Q: What does HSE06-D3(BJ)//r2SCAN+rVV10 give for the reaction Cl* + H* → HCl(g) (recombinative desorption; both atoms leave one Si atom) with both atoms from the first of two neighbouring top atoms that aren't dimerised (SiH-Cl and SiH-H) on Si(001)-2×1:H (otherwise fully H-covered) at −3.0% in-plane strain (surface cell area 2.22 nm²) (remark: r2SCAN+rVV10 missed its lab check on barriers)?
A: The activation barrier is 2.61 eV and the reverse barrier (from the adsorbed products) is 0.58 eV.

Q: What does HSE06-D3(BJ)//r2SCAN+rVV10 with a CCSD(T) cluster correction give for the etch step (*NH)SiF3 + HF(g) + H2O(g) → *NH2 + H2O(g) + SiF4(g) (HF breaking the last Si-N back bond, with H2O as the proton's relay) on α-cristobalite SiO2(101) with 4.9 single silanols per nm² (1.63 nm² cell) (remark: r2SCAN+rVV10 missed its lab check on barriers; a lower path may exist)?
A: The activation barrier (from the adsorbed state) is 1.07 eV, the transition-state energy (relative to the separated reactants) is -0.11 eV, the reverse barrier (from an intermediate) is 1.26 eV and the overall barrier (largest rise from any state to a later one, desorption included) is 1.07 eV.